Computed values

[r²SCAN] TaVPt6 (#123), neutral point defect Ta_{Pt} (next to 8 Pt and 4 V), 32-atom cell, chemical potentials of the pure elements (remark: doubtful): E_form = 0.33 eV
[HSE06] Pb2HgS3(100) surface (#12), film thickness 12.0 Å: mean distance to the closest neighbouring atom = 2.602 Å, separation of the film's two opposite outermost atomic planes = 10.12 Å, closest atom–atom distance = 2.460 Å
[HSE06] Pb5CdS6(10-10) surface (#164), film thickness 3.6 Å: IP = 4.89 eV
[r²SCAN] SrRh2Sn2(100) surface (#129), film thickness 6.8 Å: specific surface energy = 1.02 J/m^2
[PBEsol] SrPdNiSb2(100) surface (#129), film thickness 6.8 Å: specific surface energy = 0.86 J/m^2
[r²SCAN+rVV10] double perovskite LiLa2RuO6 (remark: not the ground state): computed widest gap in the density of states around E_F = 0.962 eV, computed energy gap between occupied and unoccupied states = 0.962 eV
[r²SCAN] Hf3PdCoCuAl3 (#174) (remark: doubtful: the average over energy may be far from the value at the Fermi level itself, and can even change the other way): DOS near E_F (about ±0.4 eV) = 0.392 states/eV per atom
[PBEsol] Ga5Al2PAs6 (#119), point defect Sn_{As} (site 2 of 3), 1 of 12 replaced (remark: doubtful): ΔE_sub = 1.42 eV
[HSE06] chalcopyrite MgSiAs2, point defect Te_{Si}, 1 of 8 replaced (remark: doubtful: it includes the strain energy of another functional's geometry): ΔE_sub = 2.56 eV
[HSE06] famatinite (Cu3SbS4), point defect Cr_{Sb}, 1 of 4 replaced: total magnetization of the cell = 1.375 Bohr magnetons, largest on-site spin moment = 2.476 Bohr magnetons
[PET-OMat-S (machine-learned potential)] MgZr3C2 (P63/mmc), neutral Zr interstitial, 36-atom cell, from the pure elements: E_form = 1.30 eV
[PBEsol] Hf2Zr4Nb2CN7 (#12), close dopant pair: DOS near E_F (about ±0.4 eV) = 0.359 states/eV per atom